Calculated properties

crystal & space group & system & functional & remark & surface energy γ [J/m^2] \\
\hline
Eu$_{2}$O$_{2}$S & P$\bar{3}$m1, no. 164 & (10$\bar{1}$1) face, 11.9 Å slab & SevenNet-0 (machine-learned potential) & - & 0.9 \\
Ir$_{3}$Hf$_{2}$Mg & P4/mmm, no. 123 & (101) face, 9.0 Å slab & r2SCAN+SOC & doubtful: it includes the strain energy of another functional's geometry & 2.4 \\
InMgBr$_{3}$ & Pnma, no. 62 & (001) face, 7.6 Å slab & PET-OMAD-S (machine-learned potential) & - & 0.1 \\
Ga$_{4}$Y & Imma, no. 74 & (100) face, 8.8 Å slab & r2SCAN & - & 0.9 \\
MoCs$_{2}$OF$_{5}$ & I4mm, no. 107 & (100) face, 6.4 Å slab & r2SCAN+D3(BJ) & doubtful: it includes the strain energy of another functional's geometry & 0.2 \\
AlPtCoIr & P4mm, no. 99 & (110) face, 5.9 Å slab & HSE06 & doubtful: it includes the strain energy of another functional's geometry & 2.1 \\
Sc$_{2}$As & P4/nmm, no. 129 & (001) face, 22.3 Å slab & r2SCAN+D3(BJ)-ATM & - & 1.3 \\
InSc$_{4}$C$_{2}$S & P$\bar{6}$m2, no. 187 & (11$\bar{2}$0) face, 5.0 Å slab & HSE06 & doubtful: it includes the strain energy of another functional's geometry & 1.7 \\
SnMn & P6/mmm, no. 191 & (10$\bar{1}$1) face, 4.2 Å slab & PBEsol+SOC & doubtful: it includes the strain energy of another functional's geometry & 1.5 \\
europium cadmium antimonide EuCd$_{2}$Sb$_{2}$ & P$\bar{3}$m1 & (0001) surface, d$_{slab}$ = 22.3 Å & PBEsol+SOC & - & 0.4 \\
FeIr2Rh & Pmm2 & (110) surface, 8.7 Å film & HSE06 & not the ground state; doubtful: it includes the strain energy of another functional's geometry & 2.3 \\
Gd$_{2}$Si$_{2}$O$_{7}$ & P2$_{1}$/c, no. 14 & (010) face, 11.0 Å slab & r2SCAN & - & 1.1 \\
MnSrGe & P4/nmm, no. 129 & (100) face, 7.9 Å slab & PBEsol & - & 0.9 \\
CuBa$_{2}$LiP$_{2}$ & P$\bar{6}$m2, no. 187 & (11$\bar{2}$0) face, 6.4 Å slab & LDA & doubtful: it includes the strain energy of another functional's geometry & 0.9 \\
PdHfSi & Pnma, no. 62 & (001) face, 3.8 Å slab & PET-OMAD-S (machine-learned potential) & - & 2.2 \\
Ag$_{2}$Ca$_{3}$Ge$_{4}$ & C2/m, no. 12 & (010) face, 4.4 Å slab & r2SCAN & - & 0.9 \\
GaZnIr$_{2}$ & P4/mmm, no. 123 & (110) face, 8.5 Å slab & HSE06 & doubtful: it includes the strain energy of another functional's geometry & 2.1 \\
Al$_{2}$Ca$_{4}$N & I4$_{1}$/amd, no. 141 & (110) face, 8.5 Å slab & HSE06 & doubtful: it includes the strain energy of another functional's geometry & 0.9 \\
CoIn6Bi2 & P-62m & (10-10) surface, 6.9 Å film & LDA & doubtful: it includes the strain energy of another functional's geometry & 0.5 \\
Cu$_{2}$NiCo$_{2}$ & I4mm, no. 107 & (110) face, 3.5 Å slab & r2SCAN & doubtful: it includes the strain energy of another functional's geometry & 2.1 \\
CaAs$_{2}$ & P2$_{1}$/m, no. 11 & (010) face, 3.8 Å slab & SCAN & doubtful: it includes the strain energy of another functional's geometry & 0.7 \\
Ni$_{2}$Co$_{5}$Fe & I4/mmm, no. 139 & (100) face, 6.9 Å slab & r2SCAN & - & 2.4 \\
Ni$_{2}$HfTe$_{3}$ & C2/m, no. 12 & (110) face, 11.2 Å slab & PET-OMat-S (machine-learned potential) & - & 0.4 \\
Y4SnC2Bi & P-6m2 & (11-20) surface, 3.6 Å film & HSE06 & doubtful: it includes the strain energy of another functional's geometry & 0.9 \\
Al$_{3}$B$_{2}$As$_{5}$ & R3m, no. 160 & (11$\bar{2}$0) face, 3.7 Å slab & PET-OMAD-S (machine-learned potential) & - & 0.5 \\
CoFeSb$_{4}$ & P2/m, no. 10 & (110) face, 11.2 Å slab & PET-OMat-S (machine-learned potential) & - & 0.8 \\
Sc4Pt2CuZn & R-3m & (11-20) surface, 6.9 Å film & HSE06 & doubtful: it includes the strain energy of another functional's geometry & 1.4 \\
Ni$_{2}$Pt$_{2}$W & C2/m, no. 12 & (110) face, 9.5 Å slab & optB88-vdW & doubtful: it includes the strain energy of another functional's geometry & 2.8 \\
NiCo & P$\bar{3}$m1, no. 164 & (10$\bar{1}$1) face, 8.2 Å slab & HSE06 & doubtful: it includes the strain energy of another functional's geometry & 1.9 \\
SnAu$_{3}$In & Pmmn, no. 59 & (100) face, 7.4 Å slab & SevenNet-l3i5 (machine-learned potential) & - & 0.5 \\
ordered Mg$_{0.8}$Zn$_{0.2}$In & P4/mmm, no. 123 & (110) face, 4.5 Å slab & BEEF-vdW & doubtful: it includes the strain energy of another functional's geometry & 0.6 \\
Sn$_{2}$RhLa & Cmcm, no. 63 & (001) face, 6.9 Å slab & PBEsol & - & 1.1 \\